| Compound | System | Functional | Remark | Binding energy (positive if bound) relative to 2 separate atoms of interstitial F 5.2 Å into the amorphous Al2O3 (Fermi level at the VBM of bixbyite In2O3) [eV] |
|---|---|---|---|---|
| O vacancy with 2 added F atoms near the amorphous Al2O3/bixbyite In2O3(001) interface | 1.9 Å into the a-Al2O3 from interface 1 | HSE06 | one site in one model; includes a wider rearrangement of the stack; a lower structure may be missing; not checked against measurements | 1.19 |